First-principles data

At the r²SCAN level, the (110) surface of La3PTe2 (I4/mmm) (9.5 Å film) (remark: doubtful: it includes the strain energy of another functional's geometry) shows a specific surface energy of 0.45 J m⁻². According to PBEsol, trigonal Ru<sub>3</sub>Sc<sub>2</sub>Ti (P-3m1) has an E<sub>mix</sub> (ref. ScRu and TiRu, both Pm-3m) of 1.431 meV per atom.